otherwise H-covered Si(110), band of the antisymmetric C-H stretch of CH3 bonded to Si (2 modes per cell) at the reacting site before the step SiH2CH3* → SiH* + CH4(g) (at two bonded surface atoms (Si-SiH2CH3 and Si-H)), 1.3 nm² cell
functional: r2SCAN+rVV10
intensity-weighted mean harmonic frequency: 3114 1/cm
anharmonic wavenumber estimated from a Morse potential: 2986 1/cm
harmonic wavenumber after deuteration (H → D): 2304 1/cm

(101) surface of α-cristobalite SiO2 with 4.9 Q³ silanols/nm², band of the Si-O stretch of OH bonded to Si (mixed with the motion of the slab's own bonds; bend of OH bonded to Si; one mode per cell) at the reacting site before the step O-HfCl3* + NH3 → O-HfCl2(NH2)* + HCl (earlier: HfCl4 binds at O-H and loses Cl as HCl), computational cell 1.6 nm² in area
functional: PBEsol
remark: such values missed their lab check in r2SCAN+rVV10
harmonic wavenumber: 953 1/cm

hydroxylated monoclinic HfO2(-111) slab carrying 2.3 bridging and 2.3 terminal OH groups per square nanometer, band of the skeletal bend at Mo bonded to five C and O (mixed with the skeletal bend at C bonded to Mo and O; skeletal bend at O bonded to C and Hf; the 2nd highest in wavenumber of 3 such; 2 modes per cell) at the reacting site after the step Mo(CO)6 → Mo(CO)5* + CO, computational cell 1.3 nm² in area
functional: PBEsol
remark: such values missed their lab check in r2SCAN+rVV10; the product may have lower forms
intensity-weighted mean harmonic frequency: 601 1/cm

β-Si3N4(0001) with 6.0 NH2 and 6.0 NH per nm², band of the antisymmetric Mo-C stretch of C bonded to Mo and O (mixed with the skeletal bend at C bonded to Mo and O; 2 modes per cell) at the reacting site after the step Mo(CO)6 → Mo(CO)5* + CO, 1.5 nm² cell
functional: rev-vdW-DF2
remark: such values missed their lab check in r2SCAN+rVV10; the product may have lower forms
intensity-weighted mean harmonic frequency: 407 1/cm

hydroxylated α-Al2O3(0001), with 15.3 bridging OH per nm², band of the bend of OH bonded to two Al (the highest in wavenumber of 4 such; one mode per cell) at the reacting site before the step O-H* + SiMe3Cl → O-SiMe3* + HCl, 1.4 nm² cell
functional: rev-vdW-DF2
remark: such values missed their lab check in r2SCAN+rVV10
harmonic wavenumber: 960 1/cm